α-cristobalite SiO₂(101) with a single-silanol density of 4.9 nm⁻², reaction Zn-O-H* + SiCl4 → Zn-O-SiCl3* + HCl (next cycle's ligand exchange; following O-H* + ZnMe2 → O-ZnMe* + CH4 and then O-ZnMe* + H2O → O-Zn(OH)* + CH4; the grafted Zn is bonded to one O and one OH of the surface), cell area 1.63 nm² by rev-vdW-DF2//r²SCAN+rVV10 (remark: not checked against measurements; other bonds change too) -> ΔE_rxn (separated reactants → separated products) -0.53 eV, ΔE (separated reactants → adsorbed products, before desorption) -0.70 eV, energy required to desorb the gaseous product 0.17 eV